Calculated properties

Q: What does HISS give for an N dangling bond (backed by two Ga and one Al) near the interface of Si3N4 on the polar faces of Al0.25Ga0.75N (1.0 Å into the Al0.25Ga0.75N from interface 2, the N face, (000-1), of Al0.25Ga0.75N against Si3N4) (remark: one site in one model; a metastable level in HSE06; the defect moves or rebonds away from this site; a nearby site is lower; a lower state of another sort isn't counted; the same calculation in HSE06 failed its lab check on Si and SiC)?
A: The transition level above valence band of Al0.25Ga0.75N (+1/0) is 2.33 eV and the transition level above valence band of Al0.25Ga0.75N (0/-1) is 1.55 eV.

Q: What does TASK give for an N vacancy near the interface of Al2O3 on Al0.25Ga0.75N(0001) (1.5 Å into the Al0.25Ga0.75N from interface 1, the Ga face, (0001), of Al0.25Ga0.75N against Al2O3, at a site bonded to 1 Al + 3 Ga) (remark: one site in one model; one charge is only metastable; the defect moves or rebonds away from this site; the same calculation in HSE06 missed its lab check)?
A: The transition level above valence band of Al0.25Ga0.75N (+1/0) is 3.84 eV.